* Pd4As (P-421c): PET-OMat-S (machine-learned potential) volume per atom 15.9 Å³ per atom
* TaW$_{2}$ (P6$_{3}$/mmc): PBEsol volume per atom 17.1 Å³ per atom
* Cu$_{2}$Hf$_{2}$PdScZn$_{3}$ (Amm2): PBEsol volume per atom 15.8 Å³ per atom
* Al$_{2}$Au$_{2}$Sr (I4/mmm): r2SCAN+SOC volume per atom 21.3 Å³ per atom